DFT results

DD-r2SCAN predicts that the point defect Re_{Ga} in hexagonal gallium(III) nitride (M_tot = 2 μ_B at q = +2, M_tot = 1 μ_B at q = +1) has a total mass-weighted distortion ΔQ (+2/+1) of 2.06 amu^½ Å and a maximum displacement of any atom between the q = +2 and q = +1 geometries of 0.12 Å.
r²SCAN predicts that the point defect v_{Si} in diamond cubic silicon (M_tot = 1 μ_B at q = +1, M_tot = 0 μ_B at q = 0) (remark: the spin is unsure; may be wrong, to judge by measurements) has a total mass-weighted distortion ΔQ (+1/0) of 4.95 amu^½ Å and a maximum displacement of any atom between the q = +1 and q = 0 geometries of 0.35 Å.
DD-r2SCAN predicts that the point defect Fe_{Ga} in IGZO (space group P2/m) (cation-ordered cell, M = 4 μB at charge +1, M = 5 μB at charge 0) has a total mass-weighted distortion ΔQ (+1/0) of 1.88 amu^½ Å and a maximum displacement of any atom between the q = +1 and q = 0 geometries of 0.19 Å.
HSE gives interstitial H atom in the vicinity of the a-HfO2/a-InGaZnO4 interface (on the a-HfO2 side, 1.7 Å from interface 1, bonds to O: 1 at charge +1, 1 at charge -1) (remark: one site in one model; one charge is only metastable; the H stays a proton, with its electrons on the stack's own atoms; this method missed its lab check; includes rebonding) a mass-weighted distortion ΔQ (+1/-1) of 15.6 amu^½ Å.
HSE gives the point defect H_{i} in sinoite (disilicon dinitride oxide) (M_tot = 1 μ_B at q = 0, M_tot = 0 μ_B at q = -1) (remark: one charge is never the lowest (negative U)) a total mass-weighted distortion ΔQ (0/-1) of 3.53 amu^½ Å and a maximum displacement of any atom between the q = 0 and q = -1 geometries of 1.42 Å.
HISS gives the point defect Co_{Hf} in m-hafnia (M_tot = 4 μ_B at q = +1, M_tot = 5 μ_B at q = 0, metastable state at q = +1) (remark: the same atoms are lower as another defect; may be a broken-symmetry spin state) a total mass-weighted distortion ΔQ (+1/0) of 3.57 amu^½ Å and a maximum displacement of any atom between the q = +1 and q = 0 geometries of 0.17 Å.
DD-r2SCAN gives the point defect As_{Si} in beta-silicon nitride (M_tot = 1 μ_B at q = 0, M_tot = 0 μ_B at q = -1, metastable state at q = -1) (remark: one charge is never the lowest (negative U)) a total mass-weighted distortion ΔQ (0/-1) of 3.40 amu^½ Å and a maximum displacement of any atom between the q = 0 and q = -1 geometries of 0.64 Å.
HSE gives an N vacancy near the interface of Si3N4 on polar GaN surfaces (1.4 Å into GaN from interface 1, Ga-face GaN (0001) / Si3N4, 4-fold Ga coordination) (remark: one site in one model; this method missed its lab check) a mass-weighted distortion ΔQ (+3/+1) of 7.9 amu^½ Å.
HISS gives the point defect W_{Si} in zincblende SiGe (space group F-43m) (chemically ordered alloy, total spin moment of 2 μ_B in the 0 charge state and 1 μ_B in the -1 charge state) (remark: the same atoms are lower as another defect; the spin is unsure) a total mass-weighted distortion ΔQ (0/-1) of 0.80 amu^½ Å and a maximum displacement of any atom between the q = 0 and q = -1 geometries of 0.03 Å.
HSE predicts that interstitial H near the interface of amorphous Al2O3 on bixbyite In2O3(001) (4.9 Å into the amorphous Al2O3 from interface 2, bonded to 1 O at charge +1, bonded to 2 Al at charge -1) (remark: one site in one model; one charge is only metastable; this method missed its lab check; includes rebonding) has a mass-weighted distortion ΔQ (+1/0) of 10.1 amu^½ Å.
HSE predicts that Mo on Zr's site in monoclinic ZrO2 (space group P21/c) (net spin 1 μB at charge +1 and 2 μB at charge 0) has a total mass-weighted distortion ΔQ (+1/0) of 1.76 amu^½ Å and a maximum displacement of any atom between the q = +1 and q = 0 geometries of 0.12 Å.
HSE predicts that a vacancy of Ga in CuAu-I ordered InGaAs2 (space group P-4m2) (net spin 0 μB at charge -1 and 1 μB at charge -2) (remark: the spin is unsure; may be a broken-symmetry spin state) has a total mass-weighted distortion ΔQ (-1/-2) of 6.89 amu^½ Å and a maximum displacement of any atom between the q = -1 and q = -2 geometries of 0.33 Å.
HSE predicts that the point defect v_{Si} in 4H-silicon carbide (space group P6_3mc) (at a cubic (k) Si lattice site, total spin moment 2 μB in the -2 charge state and 1 μB in the -3 charge state) has a total mass-weighted distortion ΔQ (-2/-3) of 0.70 amu^½ Å and a maximum displacement of any atom between the q = -2 and q = -3 geometries of 0.07 Å.
HISS gives the point defect Te_{O} in monoclinic gallium(III) oxide (on O bonded to 3 Ga at 1.91 Å on average, magnetization 1 μB per cell at charge +5 and 0 μB per cell at charge +4) (remark: it has rearranged away from the named sites; one charge is never the lowest (negative U); the same atoms are lower as another defect; an unsure charge correction) a total mass-weighted distortion ΔQ (+5/+4) of 5.94 amu^½ Å and a maximum displacement of any atom between the q = +5 and q = +4 geometries of 0.50 Å.
HSE gives oxygen vacancy near the a-Al2O3/a-InGaZn4O7 interface (a-InGaZn4O7 side, 2.2 Å from interface 1, site with 4 Zn nearest neighbors) (remark: one site in one model; the glass itself may hold the carrier; a lower structure may be missing; this method missed its lab check; includes rebonding) a mass-weighted distortion ΔQ (+2/0) of 13.3 amu^½ Å.
HISS gives the point defect Hf_{C} in diamond (carbon) (M_tot = 1 μ_B at q = +1, M_tot = 0 μ_B at q = 0) a total mass-weighted distortion ΔQ (+1/0) of 1.29 amu^½ Å and a maximum displacement of any atom between the q = +1 and q = 0 geometries of 0.13 Å.
DD-r2SCAN predicts that the point defect v_{Si} in hafnon (hafnium orthosilicate) (M_tot = 1 μ_B at q = -1, M_tot = 2 μ_B at q = -2, metastable state at q = -2) (remark: one charge is never the lowest (negative U)) has a total mass-weighted distortion ΔQ (-1/-2) of 3.71 amu^½ Å and a maximum displacement of any atom between the q = -1 and q = -2 geometries of 0.17 Å.
HSE gives interstitial H near the interfaces of the Hf0.5Zr0.5O2/SiO2 stack on Si(001) (Δz = 1.0 Å into Si from interface 1 (top (001) face, Si against SiO2), 2 Si bonded in the +1 state, 1 Si in the -1 state) (remark: one site in one model; not converged with the cell's size; its depth differs with its charge; this method missed its lab check; includes rebonding) a mass-weighted distortion ΔQ (+1/-1) of 16.7 amu^½ Å.
HSE predicts that oxygen vacancy near the a-HfO2/a-In3GaZn2O8 interface (a-In3GaZn2O8 side, 3.9 Å from interface 2, site with 4 In nearest neighbors) (remark: one site in one model; one charge is only metastable; the glass itself may hold the carrier; the defect moves or rebonds away from this site; not converged with the cell's size; a lower structure may be missing; this method missed its lab check; includes rebonding) has a mass-weighted distortion ΔQ (+2/0) of 24.1 amu^½ Å.
HISS gives the N_{Ge}-v_{Ge} complex in diamond-cubic germanium (space group Fd-3m) (M_tot = 1 μ_B at q = -2, M_tot = 0 μ_B at q = -3) a total mass-weighted distortion ΔQ (-2/-3) of 2.84 amu^½ Å and a maximum displacement of any atom between the q = -2 and q = -3 geometries of 0.14 Å.
HSE gives interstitial H atom in the vicinity of the a-Al2O3/a-InGa3Zn2O8 interface (1.5 Å from interface 2 in a-InGa3Zn2O8, bonded to 1 O for q = +1 and to 1 Al + 1 Zn for q = -1) (remark: one site in one model; one charge is only metastable; the glass itself may hold the carrier; this method missed its lab check; includes rebonding) a mass-weighted distortion ΔQ (+1/-1) of 15.1 amu^½ Å.
HSE gives interstitial C in wurtzite AlN (space group P63mc) (net spin 1 μB at charge -1 and 0 μB at charge -2, in a metastable form at charge -2) a total mass-weighted distortion ΔQ (-1/-2) of 2.13 amu^½ Å and a maximum displacement of any atom between the q = -1 and q = -2 geometries of 0.27 Å.
HSE gives nitrogen vacancy (V_N) in the vicinity of the Si4O5N2/Si(001) interface (a-Si4O5N2 side, 3.7 Å from interface 2, site with 3 Si nearest neighbors) (remark: one site in one model; one charge is only metastable; the defect moves or rebonds away from this site; this method missed its lab check; includes rebonding) a mass-weighted distortion ΔQ (+1/-1) of 11.7 amu^½ Å.
HISS gives Li on In's site in zinc-blende InP (space group F-43m) (net spin 1 μB at charge -1 and 0 μB at charge -2) a total mass-weighted distortion ΔQ (-1/-2) of 3.75 amu^½ Å and a maximum displacement of any atom between the q = -1 and q = -2 geometries of 0.33 Å.
HSE gives substitutional C on the Si site near the SiO2/4H-SiC(1-100) interface (1.1 Å into the 4H-SiC from interface 1, at a site bonded to 3 C + 1 O) (remark: one site in one model; one charge is only metastable; this method missed its lab check; includes rebonding) a mass-weighted distortion ΔQ (0/-2) of 6.9 amu^½ Å.
HISS predicts that the point defect Ir_{Al} in sapphire (aluminum oxide) (M_tot = 1 μ_B at q = +1, M_tot = 0 μ_B at q = 0) has a total mass-weighted distortion ΔQ (+1/0) of 0.89 amu^½ Å and a maximum displacement of any atom between the q = +1 and q = 0 geometries of 0.07 Å.
HSE gives the point defect Pt_{Hf} in HZO (space group Pc) (M_tot = 1 μ_B at q = -3, M_tot = 0 μ_B at q = -4) (remark: it has rearranged away from the named sites; one charge is never the lowest (negative U)) a total mass-weighted distortion ΔQ (-3/-4) of 12.97 amu^½ Å and a maximum displacement of any atom between the q = -3 and q = -4 geometries of 0.84 Å.
HSE gives an O dangling bond (backed by one Si) near the interface of SiO2 on Si(001) under 1.5% biaxial tension (in the amorphous SiO2, 5.4 Å away from interface 1) (remark: one site in one model; one charge is only metastable; this method missed its lab check) a mass-weighted distortion ΔQ (0/-1) of 2.6 amu^½ Å.
HISS gives the point defect N_{i} in wurtzite zinc(II) oxide (space group P6_3mc) (M_tot = 2 μ_B at q = +1, M_tot = 1 μ_B at q = 0) a total mass-weighted distortion ΔQ (+1/0) of 2.61 amu^½ Å and a maximum displacement of any atom between the q = +1 and q = 0 geometries of 0.16 Å.
HSE gives a Si vacancy near the interface of pseudomorphic Si0.5Ge0.5 on Si(001) (2.0 Å into the Si from interface 1, at a site bonded to 4 Si) (remark: one site in one model; a nearby site is lower; a lower state of another sort isn't counted; this method missed its lab check; includes rebonding) a mass-weighted distortion ΔQ (0/-2) of 9.6 amu^½ Å.